crystal & space group & case & method & remark & result \\
\hline
MgCdSeTe & R3m & (11-20) face, d$_{slab}$ = 11.0 Å & r2SCAN+D3(BJ)-ATM & - & CBM depth below vacuum 3.5 eV \\
Zr6AlGaSe2 & Amm2 & - & r2SCAN meta-GGA & - & DOS within ~0.4 eV of E$_{F}$ 0.583 states/eV per atom; Voigt–Reuss–Hill shear modulus 52.62 GPa; VRH Young's modulus 136.5 GPa; enthalpy of mixing ΔH$_{mix}$ from the Cmcm end members Zr$_{3}$AlSe and Zr$_{3}$GaSe 0.800 meV/atom; Poisson's ratio (Voigt–Reuss–Hill average) 0.297; aggregate compressional wave velocity V$_{P}$ 5.405 km/s \\
Cu$_{2}$GeSSe$_{2}$ & Imm2 & - & PET-MAD-S 1.6 (machine-learned potential) & - & incompressibility 69 GPa \\
Cd5HgSSe5 & R3 & neutral H interstitial, 24-atom cell, from the pure elements & SevenNet-0 (machine-learned potential) & - & E$_{form}$ 0.5 eV \\
BaGaSbF & P4/nmm & (101) surface, 8.3 Å film & HSE06 hybrid DFT & - & ionisation energy 4.1 eV \\
Ir$_{8}$Ni$_{3}$ & C2/m & - & MACE-MPA-0 (machine-learned potential) & - & Voigt–Reuss–Hill shear modulus 154.6 GPa; VRH Young's modulus 404.0 GPa; Poisson's ratio (Voigt–Reuss–Hill average) 0.307; aggregate compressional wave velocity V$_{P}$ 5.402 km/s; isotropic aggregate V$_{S}$ 2.852 km/s; elastic Debye temperature θ$_{D}$ 397.5 K \\
InSnBr$_{3}$ & R3c & (11-20) face, d$_{slab}$ = 15.9 Å & HISS & - & theoretical E$_{g}$ 2.8 eV \\
In$_{4}$AlAsSb$_{4}$ & Imm2 & (100) face, d$_{slab}$ = 9.0 Å & HISS & - & theoretical E$_{g}$ 1.5 eV \\
ZnGa5O8 & I-4m2 & neutral Ga vacancy (4-fold site), 28-atom cell, from the pure elements & SevenNet-0 (machine-learned potential) & - & E$_{form}$ 1.7 eV \\
Ba$_{2}$Ga$_{2}$Al$_{2}$Se$_{5}$S$_{3}$ & P1 & - & r2SCAN+D3(BJ) & doubtful: it includes the strain energy of another functional's geometry & enthalpy of mixing ΔH$_{mix}$ from the P4/nbm end members BaGaAlS$_{4}$ and BaGaAlSe$_{4}$ 5.374 meV/atom \\
TaIrSi & Pnma & (110) face, d$_{slab}$ = 4.9 Å & r2SCAN meta-GGA & - & surface energy 2.5 J m-2 \\
ordered Ta$_{0.5}$Nb$_{1.5}$S$_{5}$ & P1 & - & evGW0@r2SCAN & - & theoretical E$_{g}$ 1.0 eV \\
CaAg$_{2}$GeS$_{4}$ & I222 & (100) face, d$_{slab}$ = 16.9 Å & r2SCAN+D3(BJ) & - & CBM depth below vacuum 4.4 eV \\
K$_{2}$CdGeSe$_{4}$ & I-4 & (100) face, d$_{slab}$ = 3.8 Å & DFT (PBEsol) & - & theoretical minimum direct band gap 1.681 eV \\
In2Ga2SSe3 & P3m1 & Cl substituting for Se (site 4 of 6), 16.7% Cl & PBEsol+D3(BJ) & - & theoretical occupied-unoccupied gap 0.000 eV \\
Ti$_{3}$Ru$_{3}$Ni$_{2}$Al$_{2}$ & Amm2 & (010) face, d$_{slab}$ = 8.3 Å & r2SCAN+rVV10 & - & DOS within ~0.2 eV of E$_{F}$ 0.670 states/eV per atom \\
Y$_{5}$P$_{4}$S & - & slab cut parallel to the (100) plane, thickness ≈ 9 Å, indexed as {310} in the underlying cubic cell & HSE06 hybrid DFT & - & DOS within ~0.2 eV of E$_{F}$ 0.196 states/eV per atom \\
NiCu3O6 & Cmmm & N substituting for O (4-fold site), 1 in 18 & r2SCAN meta-GGA & doubtful: the cell's symmetry or starting geometry may have kept it from a lower structure & DOS within ~0.4 eV of E$_{F}$ 0.324 states/eV per atom; spin polarisation of the electronic states near the Fermi level -31.35 %; total spin moment per cell 5.966 μ_B; largest on-site spin moment 0.855 μ_B \\
Re$_{3}$Ru & Imm2 & (100) face, d$_{slab}$ = 5.5 Å & SevenNet-0 (machine-learned potential) & - & surface energy 2.8 J m-2 \\
Pt4ZnCd2Al & Fmm2 & - & r2SCAN+SOC & doubtful: it includes the strain energy of another functional's geometry & enthalpy of mixing ΔH$_{mix}$ from the I4/mmm end members Pt$_{4}$Zn$_{3}$Al and Pt$_{4}$Cd$_{3}$Al 50.97 meV/atom \\
CoCu8 & I4/mmm & (001) surface, 5.3 Å film & HSE12s & - & theoretical E$_{g}$ 0.0 eV \\
Au$_{3}$Ag$_{7}$ & C2/m & (100) face, d$_{slab}$ = 7.9 Å & v2-sregTM & - & work function φ 4.3 eV \\
BaAu2SnSb & I-4m2 & (100) surface, 4.7 Å film & HSE06 hybrid DFT & - & theoretical E$_{g}$ 0.0 eV \\
CsNa$_{2}$TaSeS$_{3}$ & Cm & - & r2SCAN meta-GGA & - & enthalpy of formation -1.4 eV per atom \\